First-principles data

compound, symmetry, theory, remark, result
Bi4La2O9, C2, DFT (r2SCAN), signs depend on the cell's orientation, ionic contribution to the electro-optic coefficient r43 6.46 pm/V; ionic contribution to the electro-optic coefficient r22 2.50 pm/V; ionic contribution to the electro-optic coefficient r63 -2.28 pm/V; ionic contribution to the electro-optic coefficient r32 1.89 pm/V; ionic contribution to the electro-optic coefficient r61 1.34 pm/V; ionic contribution to the electro-optic coefficient r12 1.09 pm/V
Ag2KSbS4, I-42m, r²SCAN and r²SCAN+rVV10, signs depend on the cell's orientation, ionic contribution to the electro-optic coefficient r41 3.04 pm/V; ionic contribution to the electro-optic coefficient r63 1.85 pm/V
SnCd2SiP4, I-4, DFT (r2SCAN), signs depend on the cell's orientation, ionic contribution to the electro-optic coefficient r41 -0.06 pm/V; ionic contribution to the electro-optic coefficient r63 0.04 pm/V; ionic contribution to the electro-optic coefficient r51 -0.06 pm/V; ionic contribution to the electro-optic coefficient r13 -0.16 pm/V
K3Nb(O2)4, I-42m, DFT (r2SCAN), signs depend on the cell's orientation, ionic contribution to the electro-optic coefficient r63 2.79 pm/V; ionic contribution to the electro-optic coefficient r41 -0.18 pm/V
Cd2MgO3, Cmc21, DFT (r2SCAN), signs depend on the cell's orientation, ionic contribution to the electro-optic coefficient r33 -0.77 pm/V; ionic contribution to the electro-optic coefficient r13 -0.66 pm/V; ionic contribution to the electro-optic coefficient r51 -0.17 pm/V; ionic contribution to the electro-optic coefficient r23 -0.41 pm/V; ionic contribution to the electro-optic coefficient r42 -0.10 pm/V
MgCd2S3, Cmc21, DFT (r2SCAN), signs depend on the cell's orientation, ionic contribution to the electro-optic coefficient r33 -0.72 pm/V; ionic contribution to the electro-optic coefficient r23 0.40 pm/V; ionic contribution to the electro-optic coefficient r42 0.37 pm/V; ionic contribution to the electro-optic coefficient r51 0.34 pm/V; ionic contribution to the electro-optic coefficient r13 0.31 pm/V
PdNa2Se2, Cmc21, DFT (r2SCAN), signs depend on the cell's orientation, ionic contribution to the electro-optic coefficient r51 -0.64 pm/V; ionic contribution to the electro-optic coefficient r33 2.97 pm/V; ionic contribution to the electro-optic coefficient r13 0.21 pm/V; ionic contribution to the electro-optic coefficient r42 0.15 pm/V; ionic contribution to the electro-optic coefficient r23 -1.16 pm/V
Bi2GeO5, Cmc21, DFT (r2SCAN), signs depend on the cell's orientation, ionic contribution to the electro-optic coefficient r23 8.30 pm/V; ionic contribution to the electro-optic coefficient r42 6.41 pm/V; ionic contribution to the electro-optic coefficient r33 4.57 pm/V; ionic contribution to the electro-optic coefficient r13 3.60 pm/V; ionic contribution to the electro-optic coefficient r51 1.88 pm/V
Bi2O5S, P1, DFT (r2SCAN), signs depend on the cell's orientation, ionic contribution to the electro-optic coefficient r22 10.1 pm/V; ionic contribution to the electro-optic coefficient r31 -9.24 pm/V; ionic contribution to the electro-optic coefficient r21 -6.53 pm/V; ionic contribution to the electro-optic coefficient r11 -5.44 pm/V; ionic contribution to the electro-optic coefficient r51 5.07 pm/V; ionic contribution to the electro-optic coefficient r61 3.84 pm/V
aluminum tantalate, Pnc2, DFT (r2SCAN), signs depend on the cell's orientation, ionic contribution to the electro-optic coefficient r33 4.40 pm/V; ionic contribution to the electro-optic coefficient r51 2.34 pm/V; ionic contribution to the electro-optic coefficient r13 1.38 pm/V; ionic contribution to the electro-optic coefficient r42 1.33 pm/V; ionic contribution to the electro-optic coefficient r23 0.65 pm/V
Ba3(BO3)(PO4), P63mc, DFT (r2SCAN), signs depend on the cell's orientation, ionic contribution to the electro-optic coefficient r13 -1.04 pm/V; ionic contribution to the electro-optic coefficient r33 0.37 pm/V; ionic contribution to the electro-optic coefficient r51 0.03 pm/V
In2AuCuS4, Fmm2, DFT (r2SCAN), signs depend on the cell's orientation, ionic contribution to the electro-optic coefficient r42 -4.40 pm/V; ionic contribution to the electro-optic coefficient r33 -2.71 pm/V; ionic contribution to the electro-optic coefficient r51 1.55 pm/V; ionic contribution to the electro-optic coefficient r23 -1.82 pm/V; ionic contribution to the electro-optic coefficient r13 -0.43 pm/V